Compound; Symmetry; Functional; Remark; Result; expt.
tetragonal Ge1 Si7; No. 115; PET-OMat-S (machine-learned potential); -; "elastic constant C44 70.31 GPa; Poisson's ratio (Hill average) 0.215; Vickers hardness (empirical estimate) 8.877 GPa; longitudinal speed of sound in a polycrystal 7.762 km/s; transverse speed of sound in a polycrystal 4.674 km/s; elastic Debye temperature 559.9 K"; -
rhombohedral B4 In1 Sb5; No. 160; MACE-MPA-0 (machine-learned potential); -; "elastic constant C44 19.00 GPa; Poisson's ratio (Hill average) 0.352; longitudinal speed of sound in a polycrystal 4.475 km/s; transverse speed of sound in a polycrystal 2.138 km/s; elastic Debye temperature 258.7 K"; -
Ag; Fm-3m; PBE; -; elastic constant C44 42.37 GPa; C44 = 46.12 GPa (single crystal, 293 K, adiabatic)
rhombohedral Sc2YAl2N5 (scandium yttrium aluminum nitride); No. 166; PET-MAD-S 1.6+D3(BJ) (machine-learned potential); -; "elastic constant C44 143.3 GPa; Poisson's ratio (Hill average) 0.214; longitudinal speed of sound in a polycrystal 9.218 km/s; transverse speed of sound in a polycrystal 5.558 km/s; elastic Debye temperature 833.7 K"; -
rhombohedral InVC2 (indium vanadium carbide); No. 160; PET-MAD-S 1.6 (machine-learned potential); -; "elastic constant C44 31.17 GPa; Poisson's ratio (Hill average) 0.360; longitudinal speed of sound in a polycrystal 6.002 km/s; transverse speed of sound in a polycrystal 2.806 km/s; elastic Debye temperature 391.1 K"; -
hexagonal LaFeGe (lanthanum iron germanide); No. 189; SevenNet-0 (machine-learned potential); -; "elastic constant C44 32.87 GPa; Poisson's ratio (Hill average) 0.372; longitudinal speed of sound in a polycrystal 3.283 km/s; transverse speed of sound in a polycrystal 1.481 km/s; elastic Debye temperature 181.0 K"; -
tetragonal Sc-V-Ir-Cu compound Sc2V2IrCu; No. 123; SevenNet-l3i5 (machine-learned potential); -; "elastic constant C44 42.77 GPa; Poisson's ratio (Hill average) 0.380; longitudinal speed of sound in a polycrystal 4.489 km/s; transverse speed of sound in a polycrystal 1.975 km/s; elastic Debye temperature 261.5 K"; -
tetragonal Al1 N1 O4; No. 82; SevenNet-l3i5+D3(BJ) (machine-learned potential); -; elastic constant C44 25.68 GPa; -
tetragonal TaAs (tantalum arsenide); No. 109; PET-MAD-S 1.6+D3(BJ) (machine-learned potential); -; "elastic constant C44 88.99 GPa; Poisson's ratio (Hill average) 0.241; longitudinal speed of sound in a polycrystal 4.839 km/s; transverse speed of sound in a polycrystal 2.826 km/s; elastic Debye temperature 362.7 K"; -
trigonal GaAlP2 (gallium aluminum phosphide); No. 156; PET-OMAD-S (machine-learned potential); -; elastic constant C44 35.27 GPa; -
hexagonal Ge1 Si1; No. 194; GFN1-xTB (tight binding); -; "elastic constant C44 33.08 GPa; Poisson's ratio (Hill average) 0.319; longitudinal speed of sound in a polycrystal 5.962 km/s; transverse speed of sound in a polycrystal 3.072 km/s; elastic Debye temperature 386.4 K"; -
SrCaCr2O4; I4/mmm; SevenNet-0 (machine-learned potential); not the ground state; "elastic constant C44 25.82 GPa; Poisson's ratio (Hill average) 0.269; longitudinal speed of sound in a polycrystal 5.963 km/s; transverse speed of sound in a polycrystal 3.355 km/s; elastic Debye temperature 464.3 K"; -